{"compound": "boron ingress at the stepped (10-15) face of ruthenium", "system": "1.0 B nm⁻², initial state: lowest-energy site ≤ 2.15 Å deep, final state: lowest-energy site 2.15–4.3 Å deep", "method": "RPBE on rescaled rev-vdW-DF2 geometries", "remark": "not checked against measurements; not the effective barrier, as the route passes a lower minimum that would trap the atom", "ETS − EIS without zero-point energy [eV]": 2.22}